Calculated properties

Formula; Symmetry; Method; Remark; ΔEf [eV per atom]
Sc4FePd2Zn; R-3m; LDA; doubtful: it includes the strain energy of another functional's geometry; -0.58